Q: What does HSE06 give for As on Si's site next to interstitial O in diamond cubic Si (Fd-3m) (remark: shallow levels aren't counted)?
A: The equilibrium charge state over the whole gap is 1 e.

Task: estimate the HSE06 result for the carbon-zinc pair (C_As–Zn_Ga) in CuAu-I ordered InGaAs2 (P-4m2) (ordered mixed crystal) (remark: shallow levels aren't counted).
Answer: equilibrium charge state over the whole gap -2 e